formula, symmetry, system, method, remark, energy of substitution [eV]
hexagonal vanadium diboride, -, "N-on-B substitution (N_B), 1/16 substitution", r²SCAN, -, 3.6
ScTiNi intermetallic, "P-62m, no. 189", "vanadium-on-Ti substitution, 1/9 substitution", HSE, doubtful: it includes the strain energy of another functional's geometry, -0.1
strontium zinc sulfide (Sr2ZnS3), "Pnma, no. 62", "Cd-on-Zn substitution (Cd_Zn), 1/8 substitution", r²SCAN, -, 0.5
ordered PdIn0.5Ga0.5, "P4/mmm, no. 123", "Sn-on-In substitution (Sn_In), 1/8 substitution", GGA-PBEsol, -, 0.2